Calculated properties

crystal	symmetry	system	functional	remark	result	measured
LuO6SbSr2	No. 12	-	r²SCAN+D3(BJ)-ATM	doubtful: it includes the strain energy of another functional's geometry	heat of formation -3.00 eV/atom	-
Au3SSe3V	No. 160	-	PBEsol+DMFT	-	largest long-lived d-shell local moment in the paramagnetic state 0.116 μ_B; largest instantaneous d-shell magnetic moment 1.782 μ_B	-
AgZn3	No. 65	-	HISS	-	computed band gap Eg 0.00 eV	Ag0.25Zn0.75 (alloy, P63/mmc): band gap 0 eV (a metal, no gap)
Sn5SrTe6	No. 12	-	PET-OMat-S (machine-learned potential)	without LO-TO splitting	highest phonon wavenumber at q = 0 (without LO–TO splitting) 121 cm^-1	-
Al4N2PSb	No. 8	-	GGA-PBEsol	-	heat of formation -0.44 eV/atom	-
Fe3Ga2InIr3Ti3	No. 44	-	r²SCAN+rVV10	-	ΔE_mix vs. F-43m TiFeIrGa and F-43m TiFeIrIn 10.34 meV atom⁻¹	-
Sc3Pd2Zn3Si	P-62m	-	r²SCAN	-	atomic volume 17.0 Å^3/atom	-
CuLuSe2	No. 156	-	HSEsol	-	atomic volume 25.6 Å^3/atom	-
BaCuSn3	No. 107	-	DFT-LDA	-	electronic DOS in a window of about ±0.2 eV centered on the Fermi energy 0.288 states/eV per atom	-
AsO8Sc2Ta	No. 65	-	SevenNet-l3i5 (machine-learned potential)	-	atomic volume 11.5 Å^3/atom	-
In2O3	No. 12	+1.5% uniaxial strain parallel to [100]	GGA-PBEsol	-	computed band gap Eg 0.52 eV	unstrained In2O3 (bixbyite, Ia-3): band gap 2.93 eV
AgAsSc2Se2	No. 119	fixed AgGa2AsSe2 cell	BEEF-vdW	without LO-TO splitting	highest phonon wavenumber at q = 0 (without LO–TO splitting) 317 cm^-1	-
As3Ga3InSb	No. 6	fixed InGa3P3Sb cell	r²SCAN	-	lowest zone-center optical phonon frequency (negative if imaginary) 31.99 cm^-1	-
P2ScTa	No. 123	-	rev-vdW-DF2	-	electronic DOS in a window of about ±0.2 eV centered on the Fermi energy 0.498 states/eV per atom; average Fermi velocity 6.714 10⁵ m/s	-
AsIn3PSb	No. 156	-	PET-OMAD-S (machine-learned potential)	-	shear modulus (VRH average) 22.40 GPa; modulus of elasticity (Hill average) 58.72 GPa; c11 84.97 GPa; c12 36.03 GPa; c13 31.81 GPa; c33 95.54 GPa	-
Na2Rb2Te4Ti	No. 21	-	HSE	-	crystallographic density Dx 3.357 g cm⁻³; mean distance to the closest neighbouring atom 2.974 Å; a-axis lattice constant 7.153 Å; lattice constant b 14.86 Å; c-axis length 7.214 Å; average distance from the Rb site to its 14 nearest neighbors 4.312 Å	-
C3IN	No. 11	-	PBEsol+D3(BJ)	doubtful: it relaxed to a cell whose proportions differ from the given one's by over 8%	computed smallest valence-to-conduction band gap at the same k-point 2.830 eV	-
BaCa2LaPt	No. 123	-	PBEsol+SOC	doubtful: it includes the strain energy of another functional's geometry	heat of formation -0.41 eV/atom	-
Al4NAs3	Amm2	-	GFN1-xTB (tight binding)	doubtful: it relaxed to a cell whose proportions differ from the given one's by over 8%	atomic volume 18.3 Å^3/atom	-
Al2Ga5P3Sb4	No. 160	P = 1.5 GPa	HSE	-	computed band gap Eg 0.19 eV	-
MnO6SeSr2	No. 87	-	HSE	not the ground state	electronic DOS in a window of about ±0.4 eV centered on the Fermi energy 0.042 states/eV per atom; electron spin polarization in an energy window around EF 89.62 %; max. atomic spin moment ms 2.963 μ_B	-
ScHf2N3	P-3m1	-	GGA-PBEsol	without LO-TO splitting	highest phonon wavenumber at q = 0 (without LO–TO splitting) 541 cm^-1	-
C3TaV2	No. 129	fixed TaNb2C3 cell	DFT-LDA	-	electronic DOS in a window of about ±0.4 eV centered on the Fermi energy 0.634 states/eV per atom	-
RuCu	Pmma	-	SevenNet-l3i5 (machine-learned potential)	without LO-TO splitting	highest phonon wavenumber at q = 0 (without LO–TO splitting) 262 cm^-1	-